First-principles data

At the r2SCAN+rVV10 with HSE06 band edges level, the Si_B defect in Tl₃BSe₃ (P2₁/m, monoclinic) shows an unpaired electron count at charge +1 of 0.00, an unpaired electron count at charge 0 of 1 and an unpaired electron count at charge -1 of 0.00. According to r2SCAN+rVV10 with HSE06 band edges, the v_Cd defect in MgCdSe₂ (R3m, rhombohedral) (in the growth regime where the defect forms most readily) has an energy of formation for net charge +3 with the electron chemical potential at the VBM of 1.89 eV, an energy of formation for net charge +2 with the electron chemical potential at the VBM of 1.52 eV, an energy of formation for net charge 0 with the electron chemical potential at the VBM of 2.64 eV, an energy of formation for net charge -1 with the electron chemical potential at the VBM of 2.83 eV and an energy of formation for net charge -2 with the electron chemical potential at the VBM of 4.33 eV. At the r2SCAN with HSE06 band edges level, the v_Zn defect in Mg₂ZnO₃ (P3̄m1, trigonal) shows an unpaired electron count at charge -1 of 1 and an unpaired electron count at charge -2 of 0.00. According to r2SCAN, a random substitutional alloy of FeₓTa₁₋ₓB (x = 0.733) (Cmcm, orthorhombic) has an E_f of -0.3 eV per atom. According to r2SCAN, a random alloy of Zr0.875Ru0.125O2 (P21/c) has an average sphere-integrated spin moment magnitude per Ru atom of 1.09 μB. At the r2SCAN with HSE06 band edges level, the Alᵢ defect in Lu₃AlO₆ (Cmc2₁, orthorhombic) (in the growth regime where the defect forms most readily) shows a formation energy (EF = Eg/2) of 2.46 eV. According to r2SCAN, a random substitutional alloy of Ca₂Ge₀.₇₅Si₀.₂₅O₄ (Pnma, orthorhombic) has an E_f of -2.9 eV per atom. At the r2SCAN level, the dilute limit of Ir doping in NbAs (I4₁md, tetragonal) (remark: it replaces Nb) shows an enthalpy of solution at saturation of 2.31 eV and a solute-induced volume change of -2.7 Å³ per solute atom.